polar orthorhombic hafnium dioxide (space group No. 29), Ti at the Hf position next to N at the O position, charge 0, spin 1/2, on the O site with 3 Hf at a mean 2.10 Å, about C1 symmetry, nucleus: Ti with 1 N at 1.94 Å and 6 O at 2.03 to 2.28 Å, part of the defect, 1.94 Å from the atom with the most spin
functional: DFT-HSE06
remark: not checked against measurements; this charge is never the stable one; the electron may be partly the host's own; the sign means little, as η is near 1
e²qQ/h of ⁴⁷Ti: 31.1 MHz
electric field gradient asymmetry parameter: 0.92

anatase (titania), Co at the Ti position, charge -1, spin 2, about Cs symmetry, nucleus: Ti with 6 O at 1.87 to 2.00 Å, 3.78 Å from the atom with the most spin
functional: r2SCAN on HSE06 geometries
remark: not checked against measurements
e²qQ/h of ⁴⁷Ti: -10.1 MHz

hafnium orthosilicate (HfSiO4) (space group No. 141), Ti at the Hf position next to F at the O position, charge -1, spin 1, about Cs symmetry, nucleus: Ti with 7 O at 2.11 to 2.36 Å, part of the defect and with the most spin
functional: DD-PBE0 on HSE06 geometries
remark: not checked against measurements; the sign means little, as η is near 1
e²qQ/h of ⁴⁷Ti: 40.6 MHz